First-principles data

Formula & Space group & Case & Theory & Volume [Å³ per atom] \\
\hline
Co$_{6}$TaV & P$\bar{6}$m2 & P = 12 GPa & DFT (PBEsol) & 10.6 \\